Simulation summary

MgTe (P4/nmm, tetragonal) was studied in r²SCAN+rVV10, where its net spin moment equals 0.0 μB/atom.

Ga2Hf2NbTi (P-3m1, trigonal) was studied in DFT-r2SCAN, where its net spin moment equals 0.0 μB/atom.

Within r²SCAN+rVV10, Be4S4Sn (Cm, monoclinic) is found to have a net spin moment of 0.0 μB/atom.

BeO (F-43m) was studied in DFT-r2SCAN, where its net spin moment equals 0.0 μB/atom.

LaO6Ti3 (C2/m, monoclinic) was studied in r²SCAN+U, where its net spin moment equals 0.0 μB/atom.

GeSc3 (Pbcm, orthorhombic) was studied in DFT-r2SCAN (remark: the magnetic order is undecided), where its net spin moment equals 0.0 μB/atom.

Within r²SCAN+rVV10, N2S2Y2Zr (P21/c, monoclinic) is found to have a net spin moment of 0.0 μB/atom.

AlO4SbSr (P-1, triclinic) was studied in DFT-r2SCAN, where its net spin moment equals 0.0 μB/atom.

Within r²SCAN+rVV10, CO2Ti2 (Cm, monoclinic) is found to have a net spin moment of 0.0 μB/atom.

B2FeTa2 (P4/mbm, tetragonal) was studied in DFT-r2SCAN, where its net spin moment equals 0.0 μB/atom.

Within DFT-r2SCAN, O5Sc2Sr2 (Pmma, orthorhombic) is found to have a net spin moment of 0.0 μB/atom.

Within r²SCAN+rVV10, Ag2SnZn (P4/mmm, tetragonal) is found to have a net spin moment of 0.0 μB/atom.